Crystal	Symmetry	System	Functional	Unit cell dimension a [Å]	c-axis length [Å]	Doped-site bond distance d_avg, averaged over the 2 nearest neighbours [Å]	per-atom volume change ΔV/V0 [%]
tetragonal MnMgCs2Cl6	I4/mmm, tetragonal	bromine incorporated on the chlorine sublattice (Br(Cl)), 1 out of 18	r²SCAN	7.206	10.29	2.679	1.045